RPBE run on Cu2BeGeSe4(112) surface (I-42m) (remark: relaxed again to a volume 8% larger than its try's) finished: E_ad of H using RPBE = -0.36 eV
RPBE run on Ca2Ga3 (Immm) (remark: −0.49 eV on another face) finished: E_ad of H using RPBE = -0.21 eV
RPBE run on Ta4Nb2W3(001) surface (I4/mmm), slab: large finished: E_ad of H using RPBE = -0.69 eV
RPBE run on Pr3Cu4Sn4 (Immm), (011) surface finished: E_ad of H using RPBE = -0.05 eV
RPBE run on MgZr3C2 (P63/mmc), (0001) surface finished: E_ad of H using RPBE = -1.199 eV
RPBE run on Ca2Hg7 (P-3m1), (0001) surface (remark: relaxed again to a volume 13% larger than its try's) finished: E_ad of H using RPBE = 0.60 eV
RPBE run on iridarsenite (IrAs2) (P21/c), (100) surface finished: E_ad of H using RPBE = -0.16 eV
RPBE run on ZnMoTeO6(001) surface (P21212) finished: E_ad of H using RPBE = 0.60 eV
RPBE run on Ti6Ni7Al16(111) surface (Fm-3m), slab: large finished: E_ad of H using RPBE = -1.25 eV
RPBE run on Nd6DySe8 (Fm-3m), (100) surface finished: E_ad of H using RPBE = 0.22 eV
RPBE run on NiIrO4(010) surface (Cmmm) finished: E_ad of H using RPBE = -1.43 eV
RPBE run on Fe8Co(110) surface (I4/mmm) finished: E_ad of H using RPBE = -0.58 eV, E_ads of OH (RPBE) = -0.63 eV, ΔE(*H) − ΔE(*OH) (GGA-RPBE) = 0.04 eV
RPBE run on Fe13Ge3(110) surface (Pm-3m), slab: large finished: E_ad of H using RPBE = -0.68 eV, E_ad of N using RPBE = -1.01 eV, RPBE adsorption energy of H relative to that of N = 0.331 eV
RPBE run on ZrPdGe(210) surface (Pnma) finished: E_ad of H using RPBE = -0.36 eV
RPBE run on Cu8As(301) surface (I4/mmm) finished: E_ad of H using RPBE = -0.16 eV, E_ad of O using RPBE = 0.96 eV, RPBE adsorption energy of H relative to that of O = -1.12 eV
RPBE run on Sc2NbNi9(113) surface (P4/mmm), slab: large finished: E_ad of H using RPBE = -0.782 eV
RPBE run on HfTi2N (C2221), (131) surface, slab: large finished: E_ad of H using RPBE = -1.267 eV
RPBE run on Au5Sn (R32), (11-20) surface finished: E_ad of H using RPBE = 0.26 eV
RPBE run on V3CSe(010) surface (Cmcm) finished: E_ad of H using RPBE = -0.73 eV
RPBE run on NdTiGe (P4/nmm), (001) surface finished: E_ad of H using RPBE = -0.24 eV
RPBE run on Nb3In(211) surface (Pm-3n) finished: E_ad of H using RPBE = -0.93 eV, E_ad of S using RPBE = -3.21 eV, RPBE adsorption energy of H relative to that of S = 2.28 eV
RPBE run on Zr5Sb3N (P63/mcm), (10-10) surface, slab: large finished: E_ad of H using RPBE = -0.73 eV
RPBE run on HfNb2C2(0001) surface (R-3m), slab: large finished: E_ad of H using RPBE = -1.14 eV
RPBE run on CdIn2SiAs4(102) surface (I-42m) (remark: relaxed again to a volume 8% larger than its try's) finished: E_ad of H using RPBE = 0.00 eV
RPBE run on C15 CaNi2 (Fd-3m), (111) surface finished: E_ad of H using RPBE = -0.767 eV
RPBE run on TaMnB3(010) surface (Cmcm) finished: E_ad of H using RPBE = 0.08 eV, E_ads of OH (RPBE) = -0.08 eV, ΔE(*H) − ΔE(*OH) (GGA-RPBE) = 0.16 eV
RPBE run on Ga2SiTe(110) surface (I-42d) finished: E_ad of H using RPBE = -0.13 eV
RPBE run on CoRh2O4 (Fd-3m), (111) surface finished: E_ad of H using RPBE = -0.35 eV, E_ads of OOH (RPBE) = 2.967 eV, ΔE(*H) − ΔE(*OOH) (GGA-RPBE) = -3.31 eV
RPBE run on CaAg6Si2 (P4/mmm), (112) surface finished: E_ad of H using RPBE = -0.33 eV, E_ads of CO (RPBE) = -0.39 eV, ΔE(*H) − ΔE(*CO) (GGA-RPBE) = 0.07 eV
RPBE run on Mg4In(121) surface (I4/m) finished: E_ad of H using RPBE = -0.01 eV
RPBE run on La10Sb3Te3(0001) surface (P-62m) finished: E_ad of H using RPBE = -1.22 eV, E_ad of Cl using RPBE = -3.15 eV, RPBE adsorption energy of H relative to that of Cl = 1.93 eV
RPBE run on Gd3Ni7B2(0001) surface (P63/mmc) finished: E_ad of H using RPBE = -0.788 eV, E_ads of CO (RPBE) = -2.14 eV, ΔE(*H) − ΔE(*CO) (GGA-RPBE) = 1.35 eV